First-principles data

At the DD-r2SCAN level, S on O's site next to interstitial Li in α-quartz SiO2 (P3221) (net spin 1 μB at charge 0 and 0 μB at charge -1) (remark: one charge is never the lowest (negative U); such values missed their lab check) shows a vertical transition energy for radiative electron capture, initial charge state 0 of 1.23 eV, a vertical absorption energy for exciting an electron from the defect at charge -1 to the conduction band of 5.44 eV, a vertical emission energy for recombination of a valence band hole with the defect in charge state -1 of 5.14 eV and a vertical valence-band-to-defect transition energy, initial charge 0 of 9.35 eV.
According to r²SCAN, C on B's site next to Mg on B's site in h-BN (P63/mmc) (at the measured lattice, charge 0, C1 symmetry) has a defect bond length d_C-N (shortest) of 1.303 Å and a net spin magnetic moment of 0 μB.
According to r2SCAN+rVV10, one HCl molecule in fluorosilicate glass (SiOF) with 7% F (modelled as Si36F8O68) (at one cell's bottleneck, in a ring of 10 Si and 10 O atoms, centred 1.74 Å from the nearest atom of the undisturbed glass, closest contact H to O 1.82 Å) (remark: not checked against measurements; the glass is a bond-switching model) has an energy barrier for permeation from the gas phase to the highest saddle point on the most favourable path through the glass of 1.00 eV, a migration barrier from the lowest-energy site to the highest saddle point on the most favorable path through the glass of 1.41 eV and a ZPE-corrected minus uncorrected permeation barrier of 0.07 eV.
At the LAK on r2SCAN geometries level, a Ga atom (bonded to 4 O; 2.66 Å from the defect) at an O vacancy holding two H (charge +2; as one H on metal and a hydroxyl; the missing O was bonded to 1 In, 1 Ga and 1 Zn; nearest metals Ga at 2.1 Å, Zn at 2.2 Å, In at 2.7 Å, Ga at 2.8 Å and Zn at 3.1 Å) in amorphous oxide with a metal composition of In:Ga:Zn = 1:4:1 (remark: such values missed their lab check; a learned potential made the glass) shows a ⁷¹Ga quadrupole coupling constant (C_Q) of 26.6 MHz.